Simulation summary

MgAl2O4 spinel in Fd-3m, Si on O's site by DD-RSH-CAM (remark: this charge state isn't settled) => nearest-neighbor Si-Al distance (charge state +1) 2.46 Å, off-centre displacement of the Si atom at charge +1 0.66 Å, nearest-neighbor Si-Mg distance (charge state 0) 2.35 Å, off-centre displacement of the Si atom at charge 0 0.59 Å, nearest-neighbor Si-Al distance (charge state -1) 2.30 Å, off-centre displacement of the Si atom at charge -1 0.52 Å